Simulation summary

PBEsol on HSE06 geometries gives a P–Li defect pair (P$_{\mathrm{N}}$–Li$_{\mathrm{Ga}}$) in hexagonal GaN (charge -1, spin 1/2, about C3v symmetry, nucleus: Ga with 4 N at 1.90 to 1.97 Å and 1 Li at 2.69 Å, 4.7 Å from the atom with the most spin, mean of 3 alike) a C$_Q$(⁶⁹Ga) of -9.90 MHz and a spin-up minus spin-down electron count in the atom's Voronoi cell of 0.006 electrons. r2SCAN on HSE06 geometries predicts that a Sn–Be defect pair (Sn$_{\mathrm{Ga}}$–Be$_{\mathrm{Ga}}$) in β-Ga$_2$O$_3$ (charge +1, spin 1/2, on the Ga site with 4 O at a mean 1.84 Å and the Ga site with 6 O at a mean 2.00 Å, about Cs symmetry, nucleus: Ga with 4 O at 1.83 to 1.88 Å, 4.39 Å from the atom with the most spin) has a C$_Q$(⁶⁹Ga) of 17.3 MHz and a spin-up minus spin-down electron count in the atom's Voronoi cell of 0.000 electrons.